With r2SCAN+rVV10, we obtain for C13H18BrNO2 in P-1 a n(N 2p) per atom summed over filled states of 3.9, a normalized first moment of the occupied N 2p projected density of states about the VBM of -6.68 eV, a n(Br 4p) per atom summed over filled states of 5.0 and a normalized first moment of the occupied Br 4p projected density of states about the VBM of -2.23 eV. Calculations on Ba2MgUO6 in Fm-3m with DFT-r2SCAN yield a n(Ba 5p) per atom summed over filled states of 5.9, a normalized first moment of the occupied Ba 5p projected density of states about the VBM of -10.79 eV, a n(U 6d) per atom summed over filled states of 1.9, a normalized first moment of the occupied U 6d projected density of states about the VBM of -2.93 eV, a n(U 5f) per atom summed over filled states of 2.5 and a normalized first moment of the occupied U 5f projected density of states about the VBM of -1.79 eV. Calculations on Ni7Ge4 in Imm2 with DFT-r2SCAN yield a n(Ni 3d) per atom summed over filled states of 8.9, an occupied Ni 3d band centre relative to EF of -2.22 eV, a n(Ge 4s) per atom summed over filled states of 1.5, an occupied Ge 4s band centre relative to EF of -9.80 eV, a n(Ge 4p) per atom summed over filled states of 3.0 and an occupied Ge 4p band centre relative to EF of -4.57 eV. With r2SCAN+rVV10, we obtain for In4SnBi4 in I4/m a n(In 5s) per atom summed over filled states of 1.4, an occupied In 5s band centre relative to EF of -4.55 eV, a n(In 5p) per atom summed over filled states of 1.7, a n(Sn 5s) per atom summed over filled states of 1.6, an occupied Sn 5s band centre relative to EF of -6.44 eV and a n(Sn 5p) per atom summed over filled states of 2.2.